| Crystal | Symmetry | Method | Elastic constant C33 [GPa] | Elastic constant C44 [GPa] | Poisson's ratio (Hill average) | Longitudinal speed of sound in a polycrystal [km/s] | Transverse speed of sound in a polycrystal [km/s] | Elastic Debye temperature [K] |
|---|---|---|---|---|---|---|---|---|
| MoPt3Zn2 | P4/mmm | HSE06 | 293.6 | 94.95 | 0.303 | 4.731 | 2.515 | 343.0 |